{"compound": "reaction cyclo[CH(Si)CHCHCHCH]* → (Cp)* + Si* on Ni/Si-terminated NiSi(010) (axes b < a < c)", "method": "rev-vdW-DF2", "transition-state Si–C bond length for the bond being broken [Å]": 2.58, "magnitude of the imaginary vibrational wavenumber at the saddle point, slab kept rigid [cm-1]": 255, "q_ads(TS), net Bader charge [e]": -0.96, "zero-point energy correction to the forward activation energy [eV]": -0.05}